With DFT-r2SCAN, we obtain for a Sn<sub>4</sub>Co<sub>3</sub>(10-1) slab (space group C2/m) a surface energy per unit area of 0.95 J m-2.

Calculations on a Sn<sub>3</sub>Al<sub>2</sub>Ir<sub>3</sub>Ru<sub>3</sub>Ta<sub>5</sub>Li<sub>2</sub>(111) slab (space group C2) with DFT-r2SCAN (remark: may be polar) yield a surface energy per unit area of 2.14 J m-2.

Calculations on a CuCo<sub>3</sub>Si<sub>4</sub>(01-12) slab (space group R3) (NM calculation) with DFT-r2SCAN yield a surface energy per unit area of 1.35 J m-2.

Calculations on a CuNa<sub>2</sub>SbS<sub>4</sub>(301) slab (space group I-4) with DFT-r2SCAN yield a surface energy per unit area of 0.32 J m-2.

With DFT-r2SCAN, we obtain for an OsMo<sub>3</sub>Ta<sub>4</sub>(010) slab (space group Pmmm) a surface energy per unit area of 3.04 J m-2.

With r²SCAN+rVV10, we obtain for a Ru<sub>2</sub>ThSi<sub>2</sub>(116) slab (space group I4/mmm) a surface energy per unit area of 2.19 J m-2.

Calculations on the (321) surface of Sc4Ru7As6 (space group Im-3m) with DFT-r2SCAN yield a surface energy per unit area of 1.82 J m-2.

With r²SCAN+rVV10, we obtain for a Sn<sub>2</sub>NaK<sub>3</sub>Se(311) slab (space group Fd-3m) (remark: may be polar) a surface energy per unit area of 0.35 J m-2.

With r²SCAN+rVV10, we obtain for a Bi<sub>3</sub>Sr<sub>5</sub>(10-12) slab (space group P6<sub>3</sub>/mcm) a surface energy per unit area of 0.63 J m-2.

With r²SCAN+rVV10, we obtain for a SnIn<sub>4</sub>S<sub>8</sub>(01-12) slab (space group R3m) a surface energy per unit area of 0.36 J m-2.

With r²SCAN+rVV10, we obtain for the (110) surface of Ba3SrAg8Si4S16 (space group F222) a surface energy per unit area of 0.77 J m-2.

With DFT-r2SCAN, we obtain for a ScLiTe<sub>2</sub>(0001) slab (space group R-3m) (same facet, different termination) (remark: may be polar) a surface energy per unit area of 0.73 J m-2.

With DFT-r2SCAN, we obtain for a NiTlO<sub>3</sub>(100) slab (space group Pnma) a surface energy per unit area of 1.17 J m-2.

With DFT-r2SCAN, we obtain for the (10-12) surface of BaTcO3 (space group P63/mmc) a surface energy per unit area of 1.30 J m-2.

Calculations on a MnCd<sub>2</sub>CuS<sub>4</sub>(101) slab (space group I-42m) with DFT-r2SCAN yield a surface energy per unit area of 0.59 J m-2.

Calculations on a Nb<sub>3</sub>TeS<sub>3</sub>(10-10) slab (space group P6<sub>3</sub>/m) with r²SCAN+rVV10 yield a surface energy per unit area of 0.69 J m-2.

Calculations on the (102) surface of MgCu2Si2 (space group I4/mmm) with DFT-r2SCAN yield a surface energy per unit area of 1.14 J m-2.

Calculations on a CaBa<sub>3</sub>H<sub>2</sub>S<sub>3</sub>(111) slab (space group P4/mmm) with DFT-r2SCAN yield a surface energy per unit area of 0.51 J m-2.

With DFT-r2SCAN, we obtain for a SrBaSiO<sub>4</sub>(001) slab (space group P2<sub>1</sub>2<sub>1</sub>2<sub>1</sub>) a surface energy per unit area of 0.81 J m-2.

Calculations on a MgCu2-type Os<sub>2</sub>Ce(331) slab with DFT-r2SCAN yield a surface energy per unit area of 2.11 J m-2.

Calculations on an AlZn<sub>2</sub>CuS<sub>4</sub>(001) slab (space group I-42m) with DFT-r2SCAN yield a surface energy per unit area of 0.77 J m-2.

With DFT-r2SCAN, we obtain for a W<sub>4</sub>V<sub>2</sub>B<sub>2</sub>C<sub>5</sub>(20-23) slab (space group P-6m2) a surface energy per unit area of 3.30 J m-2.

With r²SCAN+rVV10, we obtain for the (010) surface of NiIrSn2 (space group Pnnm) (no spin) a surface energy per unit area of 1.55 J m-2.

With DFT-r2SCAN, we obtain for the (100) surface of Ni7RhAs7Se8S (space group P1) (no spin) a surface energy per unit area of 0.44 J m-2.

With DFT-r2SCAN, we obtain for a W<sub>4</sub>Gd<sub>2</sub>O<sub>15</sub>(111) slab (space group P2<sub>1</sub>/c) a surface energy per unit area of 0.60 J m-2.

With DFT-r2SCAN, we obtain for the (100) surface of SrNdAlGeO6 (space group P42/m) (remark: may be polar) a surface energy per unit area of 1.66 J m-2.

Calculations on a Sb<sub>2</sub>SeBr<sub>4</sub>(10-1) slab (space group P1) with r²SCAN+rVV10 yield a surface energy per unit area of 0.14 J m-2.

With DFT-r2SCAN, we obtain for a MoO<sub>3</sub>(112) slab (space group I-42d) a surface energy per unit area of 0.43 J m-2.

With DFT-r2SCAN, we obtain for an Al<sub>4</sub>Cu<sub>9</sub>Sr(001) slab (space group I4/mcm) a surface energy per unit area of 1.42 J m-2.

Calculations on the (103) surface of Cu2MgSiTe4 (space group I-42m) with r²SCAN+rVV10 yield a surface energy per unit area of 0.55 J m-2.

Calculations on a Rh<sub>4</sub>ZnO<sub>8</sub>(211) slab (space group Imm2) with DFT-r2SCAN yield a surface energy per unit area of 1.28 J m-2.

With DFT-r2SCAN, we obtain for a Ta<sub>3</sub>ZnAg<sub>3</sub>BaO<sub>12</sub>(21-31) slab (space group R-3) a surface energy per unit area of 0.91 J m-2.